Computed values

Formula; Space group; Case; Theory; ΔEf [eV]
NbMoPt2Al4; No. 25; neutral Va_{Mo}, 32-atom supercell, elemental reference states; GGA-PBEsol; -0.25